YSc3Ga2N6 (space group P2/m); DFT-PBEsol; polycrystalline transverse sound velocity: 4.601 km/s; Debye temperature ΘD from the average sound velocity: 678.5 K
Sr4As2N (space group I4/mmm); DFT-r2SCAN (remark: doubtful); electrical resistivity at 300 K: 56 μΩ·cm
blue gold (AuIn2), ε = +1.6% along [111], all other strain components zero; AM05; electronic density of states near the Fermi level (within about 0.2 eV): 0.348 states/eV per atom; Fermi velocity averaged over the Fermi surface: 11.74 10⁵ m/s; strain energy per atom: 1.735 meV per atom; σ (uniaxial, tension positive): 1.604 GPa
Cu2CdSiSe2Te2 (space group C2); SCAN+rVV10; CBM effective mass: 0.09 mₑ
Ag2CdGeSe2Te2 (space group C2), -0.5% uniaxial strain along [010]; M06-SX; computed E_gap: 0.9 eV
cubic CoPd7 (space group Fm-3m, No. 225); AM05 (remark: doubtful); magnetization M: 0.0 Bohr magnetons per atom
cubic Hf3ZnN (space group Pm-3m, No. 221); DFT-r2SCAN; atomic volume: 17 Å³/atom
trigonal BaLaPt2Zn2 (space group P-3m1, No. 164); BLYP; atomic volume: 26 Å³/atom
trigonal CdTiTeO6 (space group P312, No. 149); SevenNet-0 (machine-learned potential); VRH shear modulus G: 38.36 GPa; Hill-averaged Young's modulus: 102.6 GPa; second-order elastic constant C11: 210.5 GPa; second-order elastic constant C12: 110.0 GPa; second-order elastic constant C13: 60.65 GPa; second-order elastic constant C33: 121.5 GPa
trigonal ZnCd3S3Se (space group P3m1, No. 156), pressure: 1 GPa; DFT-r2SCAN (remark: doubtful); static dielectric constant κ: 9
cubic Be4S3O (space group P-43m, No. 215); r2SCAN+D4; atomic volume: 12 Å³/atom
Sc3Se2S2 (space group C2/m); DFT-PBEsol; lowest optical-branch frequency at the BZ center (negative for an imaginary mode): 102.5 cm^-1
SrPtF (space group R-3m); PET-MAD-S 1.6 (machine-learned potential); VRH shear modulus G: 30.20 GPa; Hill-averaged Young's modulus: 81.67 GPa; second-order elastic constant C11: 158.8 GPa; second-order elastic constant C12: 110.9 GPa; second-order elastic constant C13: 46.59 GPa; second-order elastic constant C33: 129.3 GPa
rhombohedral LuInTe2 (space group R3m, No. 160); DFT-PBEsol; second-order elastic constant C44: 24.33 GPa; Poisson's ratio (Hill): 0.248; polycrystalline longitudinal sound velocity: 2.900 km/s; polycrystalline transverse sound velocity: 1.679 km/s; Debye temperature ΘD from the average sound velocity: 175.9 K
tetragonal CaPtGeSi2 (space group I4mm, No. 107); DFT-r2SCAN; ρ: 6.586 g/cm³; ⟨dNN⟩: 2.568 Å; unit-cell edge length a: 4.285 Å; lattice parameter c: 9.993 Å; Pt-site bond length averaged over the 5 nearest neighbours: 2.411 Å
tetragonal CdGa2GeAs4 (space group I-42m, No. 121); DFT-PBEsol; lowest optical-branch frequency at the BZ center (negative for an imaginary mode): 55.67 cm^-1